- YLaO3 (#12), -3% biaxial strain in the (001) plane: mBJ electron band mass 2.42 m₀
- AlGa2PAs2 (#5), +2.25% biaxial strain in the (001) plane, other dimensions held: DFT-PBEsol electron band mass 0.06 m₀
- Mg4CdO5 (#8): DFT-PBEsol electron band mass 0.31 m₀
- ZrP2S6 (Fdd2), -1.2% biaxial strain in the (100) plane: DFT-PBE (remark: doubtful) electron band mass 1.77 m₀